First-principles data

1. BeSiCS, two-dimensional crystal: HSE06 hybrid DFT (remark: doubtful) electron affinity 4.2 eV
2. HfZrN2I2, sheet: GGA-PBE (remark: doubtful) electron affinity 4.1 eV
3. GeSnSSe3, sheet: HSEsol (remark: doubtful) electron affinity 5.4 eV
4. MoCl3, sheet, +2.4% biaxial strain in its plane: HSE06@PBE (remark: doubtful) electron affinity 4.8 eV
5. SnPbO₂, two-dimensional crystal, uniaxial Δa/a_0 = +1.5% at fixed transverse dimensions, with a the shortest lattice vector: r2SCAN meta-GGA (remark: doubtful) electron affinity 3.1 eV
6. W2S3Se, sheet: GGA-PBEsol (remark: doubtful) electron affinity 3.9 eV
7. In₂Zn₂O₅, two-dimensional crystal, lattice fixed to that of Cd₂In₂O₅: GGA-PBEsol electron affinity 6.4 eV
8. Zr₂Se₃S₃, two-dimensional crystal, biaxial in-plane strain ε = -1%: DFT-LDA (remark: doubtful) electron affinity 5.1 eV
9. BiSnSbTe₄, two-dimensional crystal, biaxial in-plane strain ε = +3%: WC electron affinity 4.8 eV
10. Al₂MgS₄, two-dimensional crystal: SCAN electron affinity 3.0 eV
11. Bi₂Se₂Te, two-dimensional crystal, biaxial in-plane strain ε = +0.75%: PBEsol+D3(BJ) electron affinity 4.7 eV
12. Bi₂BaTe₄, two-dimensional crystal: GGA-PBEsol electron affinity 4.6 eV